{"compound": "ligand exchange between IrCl₃ and SiH₃N(CH₃)₂ to give Ir(N(CH₃)₂)Cl₂ and SiH₃Cl in the gas phase", "method": "transition-state theory with Eckart tunneling on ωB97M-V//ωB97X-D3(BJ)", "remark": "not checked against measurements; needs a change of spin, so may be far slower; overstated, as the saddle lies below the reactants; strong spin-orbit coupling is left out", "log10 of the rate constant in cm³ molecule⁻¹ s⁻¹ (100 °C, triplet path, high-pressure limit)": -9.5, "log10 of the rate constant in cm³ molecule⁻¹ s⁻¹ (200 °C, triplet path, high-pressure limit)": -9.5, "log10 of the rate constant in cm³ molecule⁻¹ s⁻¹ (300 °C, triplet path, high-pressure limit)": -9.8, "log10 of the rate constant in cm³ molecule⁻¹ s⁻¹ (400 °C, triplet path, high-pressure limit)": -10.5}
{"compound": "the gas-phase abstraction Cu(dmap)2 + OH → Cu(CH3N(CH3)CHCH(CH3)O)(dmap) + H2O", "system": "dmap: 1-dimethylamino-2-propoxide", "method": "transition-state theory with Eckart tunneling on PW6B95-D3(BJ)//ωB97X-D3(BJ)", "remark": "not checked against measurements; spin-contaminated; overstated, as the saddle lies below the reactants", "log10 of the rate constant in cm³ molecule⁻¹ s⁻¹ (100 °C, high-pressure limit)": -11.1, "log10 of the rate constant in cm³ molecule⁻¹ s⁻¹ (200 °C, high-pressure limit)": -11.6, "log10 of the rate constant in cm³ molecule⁻¹ s⁻¹ (300 °C, high-pressure limit)": -12.0, "log10 of the rate constant in cm³ molecule⁻¹ s⁻¹ (400 °C, high-pressure limit)": -12.2}
{"compound": "protolytic elimination of HF from Rh(NH₂)F₅ + NH₃ to form Rh(NH₂)₂F₄ in the gas phase", "method": "transition-state theory with Eckart tunneling on PW6B95-D3(BJ)//ωB97X-D3(BJ)", "remark": "the same calculation in ωB97M-V missed its lab check on rates; spin-contaminated; needs a change of spin, so may be far slower; another path, which needs no crossing of spins, may set the rate; overstated, as the saddle lies below the reactants", "log10 of the rate constant in cm³ molecule⁻¹ s⁻¹ (100 °C, quartet path, high-pressure limit)": -10.3, "log10 of the rate constant in cm³ molecule⁻¹ s⁻¹ (200 °C, quartet path, high-pressure limit)": -10.7, "log10 of the rate constant in cm³ molecule⁻¹ s⁻¹ (300 °C, quartet path, high-pressure limit)": -10.9, "log10 of the rate constant in cm³ molecule⁻¹ s⁻¹ (400 °C, quartet path, high-pressure limit)": -11.0}
{"compound": "gas-phase protolysis Mo((CH3)3CN)2(N(CH3)2)2 + N2H4 → Mo((CH3)3CN)2(N(CH3)2)(NH2NH) + HN(CH3)2", "method": "transition-state theory with Eckart tunneling on ωB97M-V//ωB97X-D3(BJ)", "remark": "this method missed its lab check on rates", "log10 of the rate constant in cm³ molecule⁻¹ s⁻¹ (100 °C, high-pressure limit)": -21.8, "log10 of the rate constant in cm³ molecule⁻¹ s⁻¹ (200 °C, high-pressure limit)": -20.6, "log10 of the rate constant in cm³ molecule⁻¹ s⁻¹ (300 °C, high-pressure limit)": -19.8, "log10 of the rate constant in cm³ molecule⁻¹ s⁻¹ (400 °C, high-pressure limit)": -19.1}
{"compound": "the gas-phase oxidative addition Mo(C6H6)(CO)2 + SiH2Cl2 → Mo(SiH2Cl)(C6H6)Cl(CO)2", "method": "transition-state theory with Eckart tunneling on ωB97M-V//ωB97X-D3(BJ)", "remark": "this method missed its lab check on rates; part of the path wasn't followed, so the barrier may be higher; overstated, as the saddle lies below the reactants; may be far slower at low pressure", "log10 of the rate constant in cm³ molecule⁻¹ s⁻¹ (100 °C, high-pressure limit)": -9.8, "log10 of the rate constant in cm³ molecule⁻¹ s⁻¹ (200 °C, high-pressure limit)": -10.7, "log10 of the rate constant in cm³ molecule⁻¹ s⁻¹ (300 °C, high-pressure limit)": -11.6, "log10 of the rate constant in cm³ molecule⁻¹ s⁻¹ (400 °C, high-pressure limit)": -12.1}
{"compound": "gas-phase ligand exchange between Mo(N(CH₃)₂)4 and SiH₂I₂ giving Mo(N(CH₃)₂)3I and SiH₂IN(CH₃)₂", "method": "transition-state theory with Eckart tunneling on PBE0-D3(BJ)//ωB97X-D3(BJ)", "remark": "not checked against measurements; part of the path wasn't followed, so the barrier may be higher; one step's saddle wasn't found in DFT; overstated, as the saddle lies below the reactants", "log10 of the rate constant in cm³ molecule⁻¹ s⁻¹ (100 °C, high-pressure limit)": -19.9, "log10 of the rate constant in cm³ molecule⁻¹ s⁻¹ (200 °C, high-pressure limit)": -19.3, "log10 of the rate constant in cm³ molecule⁻¹ s⁻¹ (300 °C, high-pressure limit)": -18.9, "log10 of the rate constant in cm³ molecule⁻¹ s⁻¹ (400 °C, high-pressure limit)": -18.5}
{"compound": "gas-phase oxidative addition WCp2 + SiH2Cl2 → W(SiH2Cl)Cp2Cl", "method": "transition-state theory with Eckart tunneling on r2SCAN-D4//ωB97X-D3(BJ)", "remark": "the same calculation in ωB97M-V missed its lab check on rates; needs a change of spin, so may be far slower; overstated, as the saddle lies below the reactants; may be far slower at low pressure; strong spin-orbit coupling is left out", "log10 of the rate constant in cm³ molecule⁻¹ s⁻¹ (100 °C, triplet path, high-pressure limit)": -15.2, "log10 of the rate constant in cm³ molecule⁻¹ s⁻¹ (200 °C, triplet path, high-pressure limit)": -15.2, "log10 of the rate constant in cm³ molecule⁻¹ s⁻¹ (300 °C, triplet path, high-pressure limit)": -15.1, "log10 of the rate constant in cm³ molecule⁻¹ s⁻¹ (400 °C, triplet path, high-pressure limit)": -15.0}
{"compound": "the gas-phase abstraction Rh(C2H4)2(acac) + F → Rh(CH3C(O)CHC(CH2)O)(C2H4)2 + HF", "system": "acac: acetylacetonate", "method": "transition-state theory with Eckart tunneling on r2SCAN-D4//ωB97X-D3(BJ)", "remark": "not checked against measurements; in ωB97M-V at 300 °C it's limited by collisions, so only an upper bound; overstated, as the saddle lies below the reactants", "log10 of the rate constant in cm³ molecule⁻¹ s⁻¹ (100 °C, high-pressure limit)": -9.3, "log10 of the rate constant in cm³ molecule⁻¹ s⁻¹ (200 °C, high-pressure limit)": -9.2, "log10 of the rate constant in cm³ molecule⁻¹ s⁻¹ (300 °C, high-pressure limit)": -9.2, "log10 of the rate constant in cm³ molecule⁻¹ s⁻¹ (400 °C, high-pressure limit)": -9.2}